Ag6SbPS6 (R3) by DFT (PBEsol) => hole mass (harmonic mean over directions) 0.519 m_e
S₅SnTeV₂ (No. 156), ε_biax = +1.5% in the (0001) plane by r²SCAN+D3(BJ) => strain normal to the (0001) plane -1.154 %
PtN₂ (platinum pernitride) (No. 205), (001) plane strained biaxially by +1.6%, remaining dimensions unchanged by HSE06 hybrid DFT => calculated band gap 2.31 eV
La₃Mg₂Sn (No. 65), uniaxial strain ∥ [010]: +2.4%, transverse dimensions constant by HSE06 hybrid DFT => density of states within about 0.2 eV of the Fermi level 0.725 states/eV per atom
CdCu₄HgI₈ (No. 38) by r²SCAN+D3(BJ) => calculated band gap 1.10 eV
BiCoNb₃ (No. 11) by PET-OMat-S (machine-learned potential) => volume 18.9 Å³/atom
BrCoTe (No. 11) by rev-vdW-DF2 => bulk modulus 35 GPa
Ti7NbS8 (P-6m2) by r2SCAN meta-GGA => formation energy -1.60 eV/atom
Ba₂SnO₄ (barium orthostannate) (No. 70) by SG4 => lowest optical phonon at the zone centre (negative if imaginary) 45.56 cm⁻¹, mean electronic relative permittivity 3.663, long-wavelength refractive index (mean over directions) 1.914
MoNbTe₆W (No. 8) by r²SCAN+rVV10 => density 8.109 g/cm³, mean distance to the nearest neighbour 2.732 Å, lattice constant a 13.90 Å, lattice constant b 3.613 Å, lattice constant c 10.83 Å, β of the conventional cell 121.0 °
MnNi3S4 (P-43m) by vdW-DF-C09 => density of states within about 0.2 eV of the Fermi level 0.627 states/eV per atom, shear modulus (Hill average) 27.85 GPa, Young's modulus (Hill average) 74.25 GPa, elastic constant C11 139.6 GPa, elastic constant C12 41.18 GPa, elastic constant C44 18.67 GPa
HgIn₂Sc (No. 123) by DFT (PBEsol) => formation energy -0.41 eV/atom
Au₅BiCu₄ (No. 156) by BEEF-vdW => volume 18.5 Å³/atom
BiCuIn₂ (No. 160), ε_biax = -1.2% in the (0001) plane by r2SCAN meta-GGA => strain normal to the (0001) plane 1.556 %
F₃Rn (No. 14), at the lattice parameters of XeF₃ by HISS+SOC => calculated band gap 3.57 eV
CrO₆Sr₂Ta (No. 87) by PBEsol+U (remark: not the ground state) => net magnetic moment 0.30 μB/atom
IrMoO₆Ru (No. 156) by DFT-LDA => density of states within about 0.4 eV of the Fermi level 0.402 states/eV per atom, spin polarisation near the Fermi level -17.15 %, largest spin moment on one atom 1.467 μB
MoClI3 (P63mc) by PBEsol+DMFT => largest lasting moment of a d shell in the paramagnet 1.813 μB, largest instantaneous moment of a d shell 2.289 μB
At₂ClLa (No. 160) by PET-MAD-S 1.6+D3(BJ) (machine-learned potential) => formation energy -1.93 eV/atom
C13H6F4O4Se (P212121) by SevenNet-0+D3(BJ) (machine-learned potential) => formation energy -0.48 eV/atom
Hf₄N₄Ta (No. 87) by HSE06 hybrid DFT => density of states within about 0.2 eV of the Fermi level 0.210 states/eV per atom
Au₂N₄SeTe (No. 2), P-1-ordered, unlike-pair fraction 100% by PET-OMat-S+D3(BJ) (machine-learned potential) (remark: doubtful: it relaxed to a cell whose proportions differ from the given one's by over 8%) => volume 25.4 Å³/atom
Ni₂GeO₄ (nickel germanate) (No. 227), uniaxial strain ∥ [110]: -3% by vdW-DF2 => largest spin moment on one atom 1.572 μB, energy relative to the unstrained cell 6.127 meV/atom, uniaxial stress, positive in tension -6.010 GPa; vs lab value: unstrained Ni2GeO4 (cubic, Fd-3m): ordered moment = 2.2 μB (for Ni, 4.2 K)
CdMnSn (No. 129) by r2SCAN meta-GGA (remark: not the ground state) => density 7.330 g/cm³, mean distance to the nearest neighbour 2.861 Å, lattice constant a 4.427 Å, lattice constant c 6.612 Å, mean distance from the Sn site to its 9 nearest neighbours 2.982 Å